Calculated properties

amorphous indium gallium zinc oxide with an atomic ratio of In:Ga:Zn = 5:1:6, Zn atom (bonded to 4 O; 3.93 Å from the defect) at an O vacancy holding one H (charge +1; as H on metal; the missing O was bonded to 4 In; nearest metals In at 1.9 Å, In at 2.3 Å, In at 2.3 Å, In at 2.4 Å and In at 3.8 Å) | HSE06 on r2SCAN geometries (remark: such values missed their lab check; a learned potential made the glass) | quadrupole coupling C_Q of ⁶⁷Zn: 14.2 MHz
amorphous indium gallium zinc oxide with an atomic ratio of In:Ga:Zn = 1:1:4, Zn atom (bonded to 4 O; 3.98 Å from the defect) at interstitial H (charge -1; as H on metal; nearest metals Zn at 1.7 Å, Zn at 1.8 Å, Zn at 2.4 Å, Zn at 2.6 Å and Zn at 2.6 Å) | HSE06 on r2SCAN geometries (remark: such values missed their lab check; a learned potential made the glass; usually not the lowest form at this charge) | quadrupole coupling C_Q of ⁶⁷Zn: -20.0 MHz